Simulation summary

formula	symmetry	case	functional	remark	result
KBi2	Fd-3m	-	LAK	doubtful: the k-mesh, or the interpolation on it, may be too coarse	DOS near EF (about ±0.4 eV) 0.302 states/eV per atom
orthorhombic Al5Cu3	Pmm2	substitutional gallium impurity at the aluminum site (site 3 of 4), 20% Ga-doped	DFT (PBEsol)	-	DOS near EF (about ±0.4 eV) 0.330 states/eV per atom
rhombohedral Mo2W3Nb2	R3m	neutral tungsten on the molybdenum site (next to 4 Nb and 4 W), periodic cell with 28 atoms	DFT (PBE)	-	DOS near EF (about ±0.4 eV) 0.462 states/eV per atom
Sn2S2SeTe	P1	P substituting for S (site 4 of 4), 1 in 8	r²SCAN+D3(BJ)	-	DOS near EF (about ±0.4 eV) 0.239 states/eV per atom
monoclinic Ag2Pt3	C2/m	-	DFT-LDA	-	DOS near EF (about ±0.4 eV) 0.905 states/eV per atom
rock-salt vanadium carbide	-	substitutional titanium impurity at the vanadium site, 1 of 16 replaced	DFT (r2SCAN)	-	DOS near EF (about ±0.4 eV) 0.532 states/eV per atom
NaLiBa6N2	P-6m2	neutral N vacancy, 30-atom cell	DFT (PBEsol)	-	DOS near EF (about ±0.4 eV) 0.935 states/eV per atom
MoSi2-type Pd2Hf	-	+2.4% biaxial strain in the (001) plane	PBE+SOC	-	DOS near EF (about ±0.4 eV) 0.555 states/eV per atom
B1 indium nitride	-	substitutional manganese impurity at the indium site, 1 of 16 replaced	DFT (PBE)	-	DOS near EF (about ±0.4 eV) 0.096 states/eV per atom; spin polarisation of the electronic states near the Fermi level 83.34 %; total magnetization of the cell 3.949 μ_B; maximum atom-resolved spin moment 3.751 μ_B
cubic PdSeS	P2_13	-	DFT (PBEsol)	doubtful: the average over energy may be far from the value at the Fermi level itself, and can even change the other way	DOS near EF (about ±0.4 eV) 0.553 states/eV per atom
SmAgCu4	F-43m	Au substituting for Ag, 1 in 4	DFT (PBEsol)	not the ground state; doubtful	DOS near EF (about ±0.4 eV) 1.440 states/eV per atom; spin polarisation of the electronic states near the Fermi level 66.88 %
rhombohedral Nb3ZrC4	R-3m	neutral niobium vacancy defect (site 2 of 2), periodic cell with 32 atoms	DFT (PBE)	-	DOS near EF (about ±0.4 eV) 0.290 states/eV per atom
monoclinic NiPd2IrGe2	P2_1/m	-	vdW-DF-cx	-	DOS near EF (about ±0.4 eV) 0.398 states/eV per atom
monoclinic Al6MoTi	C2/m	neutral aluminum vacancy defect (next to 8 Al, 2 Mo and 2 Ti), periodic cell with 24 atoms	r²SCAN+rVV10	-	DOS near EF (about ±0.4 eV) 0.358 states/eV per atom
rhombohedral AlMg4Sb	R-3m	neutral native magnesium interstitial, periodic cell with 24 atoms	DFT (PBE)	doubtful	DOS near EF (about ±0.4 eV) 0.269 states/eV per atom
orthorhombic Ti2NbHfO8	Pmmm	neutral oxygen vacancy defect (next to 1 Nb and 2 Ti), periodic cell with 36 atoms	DFT (PBEsol)	-	DOS near EF (about ±0.4 eV) 0.294 states/eV per atom
HfZrTiN3	P3m1	neutral Hf-on-Ti antisite, 24-atom cell	DFT (PBEsol)	-	DOS near EF (about ±0.4 eV) 0.328 states/eV per atom
HfTi3Si8	C222	Zr substituting for Ti (site 2 of 2), 1 in 6	DFT (PBEsol)	-	DOS near EF (about ±0.4 eV) 0.330 states/eV per atom
tetragonal AlRu2Ti	P4/mmm	-	DFT-LDA	-	DOS near EF (about ±0.4 eV) 0.541 states/eV per atom
rhombohedral Pd4Te5Se3	R3	-	DFT-LDA	-	DOS near EF (about ±0.4 eV) 0.526 states/eV per atom; PdTe2–PdSe2 mixing energy (Pa-3 endmembers as reference) 6.337 meV per atom
orthorhombic Ti2LiO4	Imm2	substitutional hydrogen impurity at the oxygen site (site 3 of 4), 1 of 20 replaced	DFT (PBEsol)	-	DOS near EF (about ±0.4 eV) 0.259 states/eV per atom
rhombohedral SnGeSi3	R3m	neutral silicon vacancy defect (site 5 of 6), periodic cell with 30 atoms	DFT (PBEsol)	-	DOS near EF (about ±0.4 eV) 0.225 states/eV per atom
trigonal Ge3C	P3m1	substitutional gallium impurity at the germanium site (next to 4 Ge), 1 of 27 replaced	GFN1-xTB (tight binding)	-	DOS near EF (about ±0.4 eV) 0.148 states/eV per atom
Pt2STe2Se	P3m1	-	r²SCAN+rVV10	-	DOS near EF (about ±0.4 eV) 0.246 states/eV per atom